We ran ωB97M-V//ωB97X-D3(BJ) on gaseous MoCp(NH2)⁺ (quartet, cation of: amido(cyclopentadienyl)molybdenum) (remark: the doublet is spin-contaminated, so the true gap may differ much) and found that its electronic energy of the doublet relative to the quartet is 0.41 eV. We ran ωB97M-V//ωB97X-D3(BJ) on gaseous CoCl(CO)3⁺ (quartet, cation of: tricarbonylchlorocobalt) (remark: a ground state's spin is unsure) and found that its electronic energy of the doublet relative to the quartet is 0.16 eV.